## Si2CGe (P3m1), neutral C interstitial, 32-atom cell, from the pure elements
BLYP results
remark: doubtful: it includes the strain energy of another functional's geometry
formation energy: 2.04 eV

## KSb₂ (Fd3̄m), neutral O interstitial, 24-atom cell, K-rich
MACE-MPA-0 (machine-learned potential) results
remark: doubtful: the cell's symmetry or starting geometry may have kept it from a lower structure
formation energy: -2.41 eV

## TiNbGe4 (F222), neutral O interstitial, 36-atom cell, from the pure elements
PBEsol results
formation energy: -0.18 eV

## Ga2AlP3 (P3m1), neutral P-on-Ga antisite (site 2 of 2), 24-atom cell, from the pure elements
LDA results
remark: doubtful
formation energy: 2.42 eV

## Al₃Sn (I4/mmm), neutral vacancy on the Sn sublattice, 32-atom cell, Al-rich
r2SCAN results
remark: doubtful
formation energy: 0.40 eV

## 1T-PtSe2 (P-3m1), neutral Se vacancy, under +1.6% of biaxial strain in the (0001) plane, 27-atom cell, Pt-rich
PBE results
remark: doubtful: it includes the strain energy of another functional's geometry
formation energy: 1.48 eV

## Hf3ZrS5Se3 (Pm), neutral S vacancy (site 2 of 5), 24-atom cell, from the pure elements
PW91 results
remark: doubtful: it includes the strain energy of another functional's geometry
formation energy: 3.83 eV

## gallium(III) arsenide (GaAs) (P3̄m1), neutral vacancy on the As sublattice, 36-atom cell, As-rich
PBE results
formation energy: 0.01 eV